DFT results

formula & symmetry & case & method & net spin moment of the cell [μB] & largest spin moment on one atom [μB] \\
\hline
TiMo$_{2}$Se$_{2}$Te$_{4}$ & P3m1, No. 156 & $\mathrm{Sb_{Te}}$ (site 2 of 4), 1-in-16 replacement & r2SCAN+rVV10 & 0.999 & 0.178 \\
SrPdF$_{6}$ & R-3, No. 148 & $\mathrm{S_{F}}$, 1-in-24 replacement & WC & 1 & 0.467 \\